First-principles data

| Compound | Case | Functional | Remark | ¹⁷O C_Q [MHz] | η_Q |
|---|---|---|---|---|---|
| a-InGaZnO4 obtained at a quenching rate of 3 K ps⁻¹ | O atom (bonded to 2 In and 2 Ga; to 2 In and 1 Ga without the defect; 2.84 Å from the defect) at interstitial H (charge -1; as a hydroxyl; nearest metals Ga at 2.4 Å, In at 2.5 Å, Zn at 2.6 Å, In at 2.6 Å and Ga at 3.5 Å) | r²SCAN | such values missed their lab check; a learned potential made the glass; metals trap two of the electrons, and in HSE06 such forms are almost never as stable as charge +1; includes a lasting rearrangement of the glass | 1.71 | 0.68 |